DFT results

| formula | space group | case | theory | remark | work function [eV] |
|---|---|---|---|---|---|
| Mn$_2$Fe$_3$Al$_3$ | Immm | (010)-oriented surface, 5.9 Å film | PBEsol | doubtful | 5.0 |
| CaGa4 | I4/mmm | (100) surface, 10.8 Å film | LDA | - | 4.1 |